We ran SG4 on MgZnGa (C2/m) (remark: doubtful: it includes the strain energy of another functional's geometry) and found that its ΔH_f is -0.12 eV/atom. We ran GAM on ordered InP₀.₆₂₅As₀.₂₅Sb₀.₁₂₅ (Amm2) and found that its ΔH_f is -0.05 eV/atom. When TaCrGaC (P3̄m1) is calculated with PBEsol, the ΔH_f is -0.36 eV/atom. We ran rev-vdW-DF2 on a sheet of GaTeSiAs (P3m1) (1 layer) and found that its ΔH_f is -0.08 eV/atom. When MgSc₃Zn (Cmcm) is calculated with HSE06 (remark: doubtful: it includes the strain energy of another functional's geometry), the ΔH_f is -0.14 eV/atom. We ran r2SCAN+rVV10 on TiSnTe₄ (Cmc2₁) and found that its ΔH_f is -0.46 eV/atom. We ran r2SCAN on Li₃Lu₃Se₅S (Cm) and found that its ΔH_f is -1.94 eV/atom. We ran PET-OMat-S (machine-learned potential) on Fe2NiAs (I-4) and found that its ΔH_f is -0.07 eV/atom. We ran PBEsol on Sc₆MnZnN₂ (R32) and found that its ΔH_f is -0.87 eV/atom. We ran r2SCAN on ordered HgAl₀.₅Ga₁.₅Se₂ (Cm) and found that its ΔH_f is -0.56 eV/atom. When Sc₂Au₃Ag (P4mm) is calculated with r2SCAN, the ΔH_f is -0.76 eV/atom. We ran PBEsol on Zr₇TaC₄N₄ (Pm) and found that its ΔH_f is -1.27 eV/atom. We ran vdW-DF2 on CsCuCdSeS (C2/m) and found that its ΔH_f is -0.84 eV/atom. When SnGe2SeTe2 (Cm) is calculated with LDA (remark: doubtful: it includes the strain energy of another functional's geometry), the ΔH_f is -0.19 eV/atom. When LaNi4Zn2 (I4/mmm) is calculated with vdW-DF2 (remark: doubtful: it includes the strain energy of another functional's geometry), the ΔH_f is -0.22 eV/atom. When Ga₅AlN₃Sb₃ (Cm) is calculated with PBEsol, the ΔH_f is -0.10 eV/atom.